First-principles data

We ran r²SCAN on In₂CuAu₃Sn₃ (P3m1) (remark: doubtful) and found that its DOS within ~0.2 eV of EF is 0.288 states/eV per atom. We ran PBEsol on ZrTi3O8 (Pm) (+2.4% uniaxial strain along [010], other dimensions held) and found that its calculated lowest direct band-gap energy E_dir is 2.542 eV. When NbCoSn (P6̄2m) is calculated with PBEsol, the cell length a is 6.710 Å, the lattice parameter c is 3.670 Å, the calculated density is 9.419 g/cm^3 and the average nearest-neighbor distance is 2.555 Å. Measurements on NbCoSn (half-Heusler, F-43m) find a density of 8.51 g/cm³ (polycrystal, 99.86% dense, spark plasma sintered, Archimedes). We ran HSE06 on Ba₆TiO₈ (Fm3̄m) and found that its formation energy is -2.75 eV atom⁻¹. We ran r²SCAN on ordered In₀.₇₅Ga₀.₂₅P₀.₅Sb₀.₅ (Amm2) and found that its atomic volume is 28.7 Å3/atom. We ran HSE06 on Sr2Ag2Bi2Se3S3 (Pm) and found that its calculated VBM–CBM gap is 1.73 eV. When SrNiCuAu (Pm) (+0.5% biaxial strain in the (100) plane) is calculated with PBEsol, the atomic volume is 20.5 Å3/atom. When MgRuCuZn (Pmmm) is calculated with LDA, the DOS within ~0.2 eV of EF is 0.423 states/eV per atom and the average Fermi velocity is 4.360 10⁵ m/s. When BaHg₂ (Imma) is calculated with r²SCAN (remark: doubtful: it includes the strain energy of another functional's geometry), the formation energy is -0.55 eV atom⁻¹. When spinel Ge₂SiN₄ (-0.75% biaxial strain in the (001) plane) is calculated with PBEsol (remark: without LO-TO splitting), the highest phonon wavenumber at q = 0 (without LO–TO splitting) is 868 cm^-1. When ordered CuIn₀.₅Al₀.₅S₁.₅Te₀.₂₅Se₀.₂₅ (P1) (at 1 GPa) is calculated with r²SCAN, the hole eff. mass (directional harmonic avg.) is 0.484 m_0. We ran PBEsol on YAl₅As₅Se (P1) and found that its formation energy is -0.49 eV atom⁻¹. When PrPtPdGa (P6₃mc) is calculated with PET-OMat-S (machine-learned potential), the lowest zone-centre optic mode frequency (negative when imaginary) is 50.42 cm^-1. We ran PBEsol on Au₂In₂Sb (P3̄m1) (+1% biaxial strain in the (0001) plane) and found that its energy difference ΔE with respect to the unstrained lattice is 0.902 meV/atom and its average in-plane stress (tensile positive) is 0.544 GPa. When Mg₅Co₆Al (Immm) is calculated with AM05 (remark: doubtful: it includes the strain energy of another functional's geometry), the formation energy is 0.17 eV atom⁻¹. We ran PBEsol on Ru₂Ir₃Co (Amm2) and found that its total magnetic moment per atom is 0.14 μ_B/atom. We ran PET-OMAD-S (machine-learned potential) on Hg₄SrAs₂ (R3̄m) (-0.8% uniaxial strain along [11-20]) and found that its energy difference ΔE with respect to the unstrained lattice is -0.112 meV/atom and its axial stress under uniaxial loading (tensile positive) is 0.186 GPa. When Pt₄GeS₅ (R3̄m) is calculated with PET-OMat-S (machine-learned potential), the C44 is 52.09 GPa, the ν_VRH is 0.377, the longitudinal acoustic velocity (polycrystalline average) is 3.897 km s⁻¹, the transverse elastic wave velocity in the polycrystal is 1.732 km s⁻¹ and the Debye temperature derived from elastic moduli is 228.4 K. We ran r²SCAN+rVV10 on AlVCl₄I₂ (C2/m) (on the lattice of VCrCl4I2) and found that its average nearest-neighbor distance is 2.428 Å and its avg. NN distance at the Al site (4 neighbors) is 2.316 Å. When VFeIrNi (Pmmm) is calculated with PBEsol+SOC (remark: doubtful), the DOS within ~0.2 eV of EF is 0.652 states/eV per atom, the maximum local spin moment is 1.952 μB and the largest magnitude of the atomic orbital moment μL is 0.065 μB. We ran r²SCAN on Ba₂SrIn₂As₄ (C2/m) (+2.4% biaxial strain in the (001) plane, other dimensions held) and found that its energy difference ΔE with respect to the unstrained lattice is 9.837 meV/atom and its average in-plane stress (tensile positive) is 2.132 GPa. We ran r²SCAN on Cu₄ScInAl₂S₄Se₄ (C2) and found that its atomic volume is 21.2 Å3/atom. When Mo₂RuCo₅ (Amm2) is calculated with r²SCAN (remark: doubtful: a missing or small moment may come from starting with too little spin, or none), the calculated density is 10.41 g/cm^3, the average nearest-neighbor distance is 2.496 Å, the cell length a is 4.097 Å, the b lattice parameter is 5.136 Å, the lattice parameter c is 8.912 Å and the avg. NN distance at the Ru site (12 neighbors) is 2.558 Å. We ran LDA on cubic LAO (Pm3̄m) and found that its calculated lowest direct band-gap energy E_dir is 3.562 eV. In experiments on LaAlO3 (perovskite, R-3c), the band gap is 5.6 eV. We ran r²SCAN on PtGe₇SeTe₇ (Cm) and found that its calculated density is 6.690 g/cm^3, its average nearest-neighbor distance is 2.738 Å, its b lattice parameter is 4.115 Å and its avg. NN distance at the Pt site (6 neighbors) is 2.805 Å. When Sr₆Al₂O (Fm3̄m) is calculated with TM, the formation energy is -0.61 eV atom⁻¹. We ran DD-RSH-CAM on PbMg₅Se₄Te₂ (P3m1) and found that its calculated lowest direct band-gap energy E_dir is 2.623 eV. When ilmenite NiTiO3 (R-3) (at 4 GPa) is calculated with PBEsol (remark: doubtful), the electron effective mass m* is 2.07 m_0. We ran PET-OMAD-S (machine-learned potential) on Ta2Nb2CN (P3m1) and found that its C44 is 60.01 GPa, its ν_VRH is 0.337, its longitudinal acoustic velocity (polycrystalline average) is 5.352 km s⁻¹, its transverse elastic wave velocity in the polycrystal is 2.653 km s⁻¹ and its Debye temperature derived from elastic moduli is 372.6 K. When In4B3As7 (R3m) is calculated with PET-OMAD-S (machine-learned potential), the VRH shear modulus G is 27.31 GPa, the E_Hill is 72.16 GPa, the C11 is 90.38 GPa, the C12 is 42.89 GPa, the C13 is 49.69 GPa and the C33 is 164.7 GPa. We ran HSE06 on CoNiMn2 (P-6m2) (remark: doubtful: the run may have ended in a false, metastable or unconverged electronic or spin state) and found that its bulk elastic modulus is 289 GPa. We ran optPBE-vdW on CuAuInAlTe₄ (I4̄) (+0.8% biaxial strain in the (110) plane) and found that its atomic volume is 31.8 Å3/atom.